Computed values

Ga_Si near the interface of the SiO2-capped polar faces of GaN (interface 2 between GaN (N face, (000-1)) and amorphous SiO2, 1.3 Å into the SiO2, mixed site with 1 N and 3 O neighbours) was studied in HSE06 (remark: one site in one model; a metastable level; involves a charge at which the stack's own anions bond to each other; this method missed its lab check), where its E(+1/0) − E_V, with E_V of GaN equals 1.56 eV, its E_C − E_t (+1/0, GaN) equals 1.65 eV, its thermodynamic charge-state transition energy (+1/0) measured from the valence band top of amorphous SiO2 equals 2.61 eV and its E_c − E(+1/0), amorphous SiO2 equals 4.86 eV.